Computed values

| Formula | Space group | Method | E_form [eV atom⁻¹] |
|---|---|---|---|
| Ag2CdGeS2Se2 | Fmm2 | PET-OMat-S (machine-learned potential) | -0.3 |